Computed values

Calculations on the (100) surface of BaDy2NiO5 (space group Immm) (ending in BaDy2NiO5 over BaDy2NiO5) with r2SCAN+U yield a surface energy of 1.37 J/m2.